DFT results

* O on an interstitial site of the asymmetric 53° grain boundary (12,-10,-2,3)/(-4,-6,10,13) of hcp Ru, site ranked 83 of 161 from the most stable by a learned potential, 0.77 solute atoms per nm²: r²SCAN (remark: not checked against measurements) solute energy relative to that at its most favourable site in bulk Ru (negative values indicate a segregation tendency) -0.94 eV